{"formula": "indium(III) phosphide (InP)", "case": "+1.5% [110] uniaxial strain, lateral dimensions fixed", "xc": "GW (G₀W₀@LDA)", "computed smallest direct gap [eV]": 1.034, "lab value": "unstrained InP (F-43m): band gap 1.35 eV (300 K)"}